With transition-state theory on HSE06-D3(BJ)//r2SCAN+rVV10, we obtain for the reaction [C2H3O2]* + Ru(dmpd)2 → dmpd* + [C2H3O2]Ru(dmpd) (Ru(dmpd)2 = bis(2,4-dimethylpentadienyl)ruthenium) at a full inhibitor layer of acetic acid (bound by AcOH + OH* → C2H3O2* + H2O; 3.4 per nm²), less one molecule per cell, on amorphous SiO2 film surface with an areal OH density of 4.1/nm² (in-plane cell area 1.45 nm², pressure of the gas 10 Pa) (remark: not checked against measurements; a higher saddle may lie on the way; a lower path may exist; a spectator ligand has slipped on or left its metal; from a constrained structure, not a true saddle; one patch of a glass that a learned potential made; the slab has a lower form; with estimated vibrations) a log10 of the net rate per site in s⁻¹ at 150 °C, ignoring competing reactions of -43.9, a log10 of the net rate per site in s⁻¹ at 250 °C, ignoring competing reactions of -35.8 and a log10 of the net rate per site in s⁻¹ at 350 °C, ignoring competing reactions of -30.3.